First-principles data

When a single Cu adatom at an A step (with a square microfacet), with Ni in every second site of its edge, of Cu(111) is calculated with transition-state theory on RPBE with r2SCAN+rVV10's prefactor (remark: the same calculation in r2SCAN+rVV10 missed its lab check on barriers; the added element's arrangement is assumed; only a scale, as the barrier is under 3 kT), the terrace site-to-site jump frequency per path at 25 °C is 1.5e+11 s⁻¹, the terrace site-to-site jump frequency per path at 100 °C is 2.5e+11 s⁻¹, the terrace site-to-site jump frequency per path at 250 °C is 4.5e+11 s⁻¹ and the terrace site-to-site jump frequency per path at 400 °C is 6.3e+11 s⁻¹.